Computed values

- Pt7TmSb2 in I4/mmm: r²SCAN volume per atom 18 Å^3/atom
- TaFeMn2O6 in R3: r²SCAN volume per atom 11 Å^3/atom
- Zr2SrBaO6 in Cmmm: r²SCAN volume per atom 14 Å^3/atom
- AlFe3 in I4/mmm: r²SCAN volume per atom 12 Å^3/atom
- Y5AsTe4 in I4/mmm: r2SCAN+rVV10 volume per atom 28 Å^3/atom
- FeBa2O3Br in P4/nmm: r2SCAN+U+rVV10 volume per atom 19 Å^3/atom
- Sc5Sb3Te2 in Immm: r2SCAN+rVV10 volume per atom 25 Å^3/atom
- BeCd3S4 in Pmn21: HSE06 volume per atom 22 Å^3/atom